Computed values

* Bi2Cu2O4S2Sc in I4/mmm: r²SCAN+rVV10 average net Bader charge per Bi atom 1.85 e, average net Bader charge per Cu atom 0.54 e, average net Bader charge per Sc atom 2.17 e, average net Bader charge per O atom -1.29 e, average net Bader charge per S atom -0.90 e
* EuGaRu in P4/nmm: r2SCAN average net Bader charge per Eu atom 1.19 e, average net Bader charge per Ru atom -0.87 e, average net Bader charge per Ga atom -0.32 e
* GeHf2Sb in P63/mmc: r2SCAN average net Bader charge per Hf atom 1.58 e, average net Bader charge per Ge atom -1.81 e, average net Bader charge per Sb atom -1.35 e
* Co5Al4Si in P4/mmm: r2SCAN average net Bader charge per Co atom -1.72 e, average net Bader charge per Al atom 2.06 e, average net Bader charge per Si atom 0.38 e
* Al3MnY2 in R-3m: r2SCAN average net Bader charge per Y atom 1.42 e, average net Bader charge per Mn atom -0.70 e, average net Bader charge per Al atom -0.71 e
* Mn2FeF8 in I-42m: r²SCAN+U average net Bader charge per Mn atom 1.91 e, average net Bader charge per Fe atom 2.12 e, average net Bader charge per F atom -0.74 e
* BaNb4O12Sr in P4/mmm: r2SCAN average net Bader charge per Ba atom 1.59 e, average net Bader charge per Sr atom 1.66 e, average net Bader charge per Nb atom 2.90 e, average net Bader charge per O atom -1.24 e
* AsBi2Se in R-3m: r²SCAN+rVV10 average net Bader charge per Bi atom 0.73 e, average net Bader charge per As atom -0.71 e, average net Bader charge per Se atom -0.75 e
* CFe3Zn in R-3m: r2SCAN average net Bader charge per Fe atom 0.52 e, average net Bader charge per Zn atom -0.05 e, average net Bader charge per C atom -1.50 e
* C28H18N4O4S4 in P-1: r²SCAN+rVV10 average net Bader charge per C atom 0.25 e, average net Bader charge per H atom 0.09 e, average net Bader charge per O atom -1.13 e, average net Bader charge per N atom -1.27 e, average net Bader charge per S atom 0.25 e
* Fe5MoTi6 in Cmmm: r2SCAN average net Bader charge per Ti atom 1.18 e, average net Bader charge per Mo atom -1.14 e, average net Bader charge per Fe atom -1.19 e
* NiSbSr in P63/mmc: r²SCAN+rVV10 average net Bader charge per Sr atom 1.40 e, average net Bader charge per Ni atom -0.49 e, average net Bader charge per Sb atom -0.91 e
* LaMoO6Sc in P312: r2SCAN average net Bader charge per La atom 2.30 e, average net Bader charge per Sc atom 2.09 e, average net Bader charge per Mo atom 2.89 e, average net Bader charge per O atom -1.21 e
* AgCa4Pd in P4/mcc: r2SCAN average net Bader charge per Ca atom 1.11 e, average net Bader charge per Pd atom -2.39 e, average net Bader charge per Ag atom -1.99 e
* Ni3PtSi4U2 in P-4m2: r2SCAN average net Bader charge per U atom 1.61 e, average net Bader charge per Ni atom -0.72 e, average net Bader charge per Pt atom -1.71 e, average net Bader charge per Si atom 0.16 e
* Fr2Sb2Si in Ibam: r²SCAN+rVV10 average net Bader charge per Fr atom 0.72 e, average net Bader charge per Si atom 0.10 e, average net Bader charge per Sb atom -0.77 e
* Br2FIn in Immm: r²SCAN+rVV10 average net Bader charge per In atom 1.79 e, average net Bader charge per Br atom -0.50 e, average net Bader charge per F atom -0.78 e
* Ir3PdZr4 in Pm: r2SCAN average net Bader charge per Zr atom 1.69 e, average net Bader charge per Ir atom -1.83 e, average net Bader charge per Pd atom -1.27 e
* Ba9O24Si6Y2 in R-3: r2SCAN average net Bader charge per Ba atom 1.61 e, average net Bader charge per Y atom 2.26 e, average net Bader charge per Si atom 3.29 e, average net Bader charge per O atom -1.62 e
* C4H3N2O3PZn in P21/c: r²SCAN+rVV10 average net Bader charge per Zn atom 1.39 e, average net Bader charge per C atom 0.41 e, average net Bader charge per P atom 3.72 e, average net Bader charge per O atom -1.52 e, average net Bader charge per N atom -1.30 e, average net Bader charge per H atom 0.13 e
* La2ScS3 in P-3m1: r2SCAN average net Bader charge per La atom 1.52 e, average net Bader charge per Sc atom 1.68 e, average net Bader charge per S atom -1.57 e
* Au4CaY2Zn in R-3m: r2SCAN average net Bader charge per Ca atom 1.38 e, average net Bader charge per Y atom 1.78 e, average net Bader charge per Au atom -1.29 e, average net Bader charge per Zn atom 0.22 e
* C2Nb3P2V in P3m1: r2SCAN average net Bader charge per Nb atom 1.55 e, average net Bader charge per V atom 1.39 e, average net Bader charge per C atom -1.81 e, average net Bader charge per P atom -1.21 e
* β-MgPd3 in Pm-3m: r2SCAN average net Bader charge per Mg atom 1.62 e, average net Bader charge per Pd atom -0.54 e